With DFT-HSE06, we obtain for GeSiS$_3$ (P2$_1$/c, monoclinic) a calculated direct band gap of 3.15 eV, a mass density of 2.49 g cm⁻³ and an energy relative to competing phases of 45 meV per atom.